Calculated properties

gas-phase dissociative electron attachment e⁻ + ZrCp(OH)3 → Zr(OH)3 + Cp⁻
functional: ωB97M-V//ωB97X-D3(BJ)
remark: not checked against measurements
thermodynamic energy threshold E_thr at 0 K: 2.17 eV

GaSb (gallium antimonide) (F-43m, No. 216), C substituting for Ga at the (110) antiphase boundary, q = +1, with respect to the same defect in the bulk
functional: HSE06 on r²SCAN geometries (VASP)
remark: not checked against measurements; the reference site may not be converged
E_site at d = 1.0 Å from the fault center (neighbors: 1 Ga, 3 Sb): -0.584 eV
site energy at 3.3 Å from the fault center with 4 Sb neighbors: -0.019 eV

bare amorphous InGaZnO4, C atom (bonded to 3 H and Al; one of 2 alike) of intact adsorbed AlMe2(OiPr), coverage 0.86 per nm²
functional: r²SCAN+rVV10
remark: one small patch, and a learned potential made the glass
smallest bonded C–H distance: 1.09 Å
longest C–H bond: 1.10 Å
length of the C–Al bond: 1.96 Å
Δz above the uppermost heavy atom of the adsorbate-free surface: 2.4 Å

hydroxylated monoclinic HfO2(001), with 7.6 bridging OH per nm², etch step *Hf + *OH + HCl(g) + H2O(g) → *Hf-Cl + H2O(g) + H2O(g) (HCl turning OH into H2O, with H2O as the proton's relay), 1.06 nm² surface cell
functional: rev-vdW-DF2//r²SCAN+rVV10
remark: not checked against measurements; a better way to the gas may need less
E_des of both gaseous products: 1.79 eV

N at the Rh(111)‖3C-SiC(111) coincidence interface, SiC being Si-terminated, 1 solute per 0.75 nm², 4:3 surface unit cell match, twist angle 30°, SiC strain 0.7% and 0.7%
functional: RPBE
remark: the same calculation in r2SCAN missed its lab check; an idealized interface, with no sites tried inside the SiC; the conductor would break within itself first
effect of solute on work of separation, per solute atom, Rice-Wang (positive = cohesion-enhancing, negative = embrittling), Rh-side fracture surface carrying the solute: -1.24 eV

[TeCl(OH)3(H2O)2]⁰(aq), octahedrally coordinated, singlet spin state
functional: B3LYP-D4/C-PCM with 12 explicit outer waters
average first-shell Te–Cl distance: 3.052 Å
d_avg(Te–OH): 1.969 Å
mean Te–O(H2O) bond length: 2.700 Å
number of H-bonds donated to outer-shell waters: 7
number of solute–outer water hydrogen bonds with the solute as acceptor: 7

Si(111)–CH3 (one Si–CH3 bond on each surface Si), surface Si atom (bonded to C and 3 Si; 1.9 Å below the surface's top heavy atom; one of 9 alike)
functional: HSE06 ΔSCF on r²SCAN+rVV10 geometries
Si 2p3/2 core ionization energy (vacuum-level reference, calibrated using one measured peak): 103.40 eV
ΔE_B(Si 2p3/2) relative to the substrate line: 0.26 eV

freestanding (101)-oriented ZrO2 thin film 8 cation layers thick, cut from the ferroelectric orthorhombic Pca2_1 phase, c-axis polarization, 3 H2O added to each side of the slab, in-plane cell area 37 Å²
functional: LDA on r²SCAN+rVV10 geometries
remark: not checked against measurements; includes the effect of the field from its faces' net charge; it may have no barrier to the lower form; only metastable
surface excess energy per unit area relative to the parent crystal and gaseous H2O at 0 K, averaged over both sides: -0.285 J/m²
energy measured from the monoclinic (P21/c) bulk and a reservoir of free H2O at 0 K: -42.3 meV per cation

bare C54 TiSi2(001) surface, HfCl4 adsorbed on a full inhibitor layer of ethanol (bound by EtOH → C2H5O* + H*; 5.1 per nm²), less one molecule per cell,, in-plane cell area 1.57 nm², pressure of the gas 10 Pa
functional: transition-state theory on rev-vdW-DF2//r²SCAN+rVV10
remark: not checked against measurements; the slab has a lower form; with estimated vibrations
log10 of the equilibrium fractional coverage of the molecular (non-dissociated) precursor state at 250 °C, ignoring its reactions: -8.7

gas-phase dissociative ionization e⁻ + APTES → CH3CH2OSi(O)(OCH2CH3)CH2CH2CH2NH2 + C2H5⁺ + 2 e⁻, parent molecule: (3-aminopropyl)triethoxysilane
functional: ωB97M-V//ωB97X-D3(BJ)
remark: not checked against measurements
thermodynamic energy threshold E_thr at 0 K: 11.85 eV

amorphous indium gallium zinc oxide with an atomic ratio of In:Ga:Zn = 3:1:1, In atom (neighbours O at 2.05, 2.09, 2.23, 2.23, 2.27 and 2.47 Å; nearest metal Ga at 3.23 Å), pristine, quenched model 4
functional: HSE06 ΔSCF on r²SCAN geometries
remark: not checked against measurements; a learned potential made the glass
In 3d binding energy relative to the average for indium in the defect-free film: -0.09 eV

cyclo[CH2CH2CH2CH2CH](ads) on NiSi(111), Ni/Si-terminated
functional: rev-vdW-DF2
closest C(ads)–Si(surf) contact: 1.91 Å
longest C–C bond in the adsorbed species: 1.56 Å